DFT results

| compound | symmetry | method | calculated smallest direct gap [eV] |
|---|---|---|---|
| ScSbO4 | P2/c | vdW-DF | 3.059 |